DFT results

CaIn2SiGe (I4mm) by DFT (r2SCAN) (remark: doubtful: it includes the strain energy of another functional's geometry) -> ΔHf -0.1 eV per atom
Ge1 S1 Se1 (P3m1, trigonal) by PBE+D3 -> ΔHf -0.2 eV per atom
ordered Ga0.25Al0.75Sb (Pmm2, orthorhombic) by PET-MAD-S 1.6 (machine-learned potential) -> ΔHf 0.1 eV per atom
ordered Ta0.5Nb0.5P (P3m1, trigonal) by DFT (r2SCAN) (remark: doubtful: it includes the strain energy of another functional's geometry) -> ΔHf -0.2 eV per atom
Al1 As3 Ga1 In1 (Imm2, orthorhombic) by PET-OMAD-S (machine-learned potential) -> ΔHf -0.3 eV per atom
Ir4 Ta1 Ti1 (F-43m, cubic) by rSCAN (remark: doubtful: it includes the strain energy of another functional's geometry) -> ΔHf -0.3 eV per atom
S3 Se3 Sn2 W1 (P3m1, trigonal) by rev-vdW-DF2 -> ΔHf -0.4 eV per atom
Ge2 Pd4 Pt2 Si1 (Pm, monoclinic) by DFT (PBEsol) (remark: doubtful: it includes the strain energy of another functional's geometry) -> ΔHf -0.6 eV per atom
delafossite AgCrO2 (R-3m) by DFT (PBE) (remark: not the ground state) -> ΔHf -1.3 eV per atom
As2 Te1 (P4/nmm, tetragonal) by PBE+D3(BJ) -> ΔHf 0.1 eV per atom
K4 Ni1 O6 V2 (C2/m, monoclinic) by PBE+U -> ΔHf -1.7 eV per atom
Al1 C4 Si1 Zr6 (P-6m2, hexagonal) by PET-MAD-S 1.6 (machine-learned potential) -> ΔHf -0.9 eV per atom
As2 O7 Zn2 (C2/m, monoclinic) by vdW-DF2 -> ΔHf -1.4 eV per atom
In3 Mg1 Pt2 (R3m, rhombohedral) by DFT (PBEsol) (remark: doubtful: it includes the strain energy of another functional's geometry) -> ΔHf -0.5 eV per atom
In1 Sb1 Sn2 (Fm-3m, cubic) by DFT (PBE) -> ΔHf 0.1 eV per atom
C1 Si1 Ti1 W1 (R3m, rhombohedral) by DFT (PBE) -> ΔHf -0.4 eV per atom
B2 N3 Sc1 (R32, rhombohedral) by DFT (r2SCAN) (remark: doubtful: it includes the strain energy of another functional's geometry) -> ΔHf -1.0 eV per atom
N2 Na5 Ni1 S1 (P4/mmm, tetragonal) by DFT (r2SCAN) (remark: doubtful: it includes the strain energy of another functional's geometry) -> ΔHf -0.4 eV per atom
ordered AuAl1.25Ga0.75 (P-42m, tetragonal), P-42m-type order, 58% pairs of dissimilar atoms by optB88-vdW (remark: doubtful: it includes the strain energy of another functional's geometry) -> ΔHf -0.4 eV per atom
As1 In3 N1 P1 (P3m1, trigonal) by DFT (PBE) (remark: doubtful: it includes the strain energy of another functional's geometry) -> ΔHf 0.1 eV per atom
Cs2Na2PBr (P4mm) by DFT (LDA) -> ΔHf -1.0 eV per atom
wurtzite SiC, hexagonal wurtzite as starting point by DFT (LDA) (remark: doubtful: it includes the strain energy of another functional's geometry) -> ΔHf -0.2 eV per atom [expt.: SiC (β, F-43m): formation enthalpy -65 kJ/mol (298.15 K)]
ordered Si0.5Ge0.5 (P63/mmc, hexagonal) by DFT (PBEsol) -> ΔHf 0.3 eV per atom
Mg1 O2 Sn1 (P4mm, tetragonal) by rVV10 -> ΔHf -1.9 eV per atom
Pt3 Se8 Sn1 (C2/m, monoclinic) by PBE+D3(BJ) -> ΔHf -0.4 eV per atom
ordered Sn0.2Si0.8C (R3m, rhombohedral) by DFT (PBE) -> ΔHf 0.1 eV per atom
Sr2ZrTiO6 (P4mm) by DFT (PBE) (remark: doubtful: it includes the strain energy of another functional's geometry) -> ΔHf -3.2 eV per atom
Zn2SeTe (P3m1) by DFT (r2SCAN) -> ΔHf -0.7 eV per atom
Sb3 Te6 Y1 (R3m, rhombohedral) by PBE+D3(BJ) -> ΔHf -0.4 eV per atom
HfTi3Si4 (Pmn21), Pmn21 order with 20% unlike pairs by MACE-MPA-0 (machine-learned potential) -> ΔHf -0.8 eV per atom
CoPtTe2 (P-3m1) by DFT (r2SCAN) (remark: doubtful: it includes the strain energy of another functional's geometry) -> ΔHf 0.0 eV per atom
B2 Ga2 N3 P1 (Pmm2, orthorhombic) by rev-vdW-DF2 -> ΔHf 0.0 eV per atom